DFT results

| Compound | Space group | Case | Functional | Calculated smallest direct gap [eV] | lab value |
|---|---|---|---|---|---|
| ordered ZnS0.5Se0.5 | P3m1 | - | PBE0@PBE | 3.317 | - |
| Ge3Si3N8 | Pm | - | PBE | 3.167 | - |
| ordered Mg0.5Hg0.25Zn0.25Se | Cm | - | TASK | 2.252 | - |
| ordered LiTa0.5Nb0.5O3 | R-3 | - | HSE06@PBE | 4.857 | - |
| ordered AlP0.5As0.5 | Cm | - | HSE06@PBE | 2.502 | - |
| O6Se2Sn | Pa-3 | - | HSE06@PBE | 4.737 | - |
| CdSnO2 | P4mm | - | LDA (VWN) | 1.156 | - |
| sinoite (N2OSi2) | - | - | LDA+U | 5.243 | - |
| InBN2 | R3m | - | HSE06@PBE | 1.801 | - |
| anatase O2Ti | I4_1/amd | - | r2SCANh | 3.729 | smallest direct gap 3.5 eV (anatase) |
| ordered Sn1.5Si1.5N4 | Pm | +1.2% (010) biaxial strain | HSE06@PBE | 2.667 | - |
| ScInGaN3 | P3m1 | - | HSE06 | 2.979 | - |